Computed values

Q: What does PBE give for a sheet of GaAlTeSe (remark: doubtful: the cell and its end members may not have kept one structure)?
A: The energy of mixing from Al2TeSe and Ga2TeSe as such sheets is -6.069 meV/atom.

Q: What does PBE give for a sheet of Ga5AlTe3Se3 (remark: doubtful: the cell and its end members may not have kept one structure)?
A: The energy of mixing from Al2TeSe and Ga2TeSe as such sheets is 5.381 meV/atom.